1. Sr$_{4}$GeTeI$_{2}$ (#10), +3% uniaxial strain along [100], other dimensions held: PET-OMAD-S (machine-learned potential) energy relative to the unstrained cell 4.204 meV/atom, uniaxial stress, positive in tension 1.175 GPa
2. FeCr$_{2}$S$_{4}$ (#12), -0.8% biaxial strain in the (001) plane: SevenNet-0 (machine-learned potential) energy relative to the unstrained cell 0.518 meV/atom, mean in-plane stress, positive in tension -0.766 GPa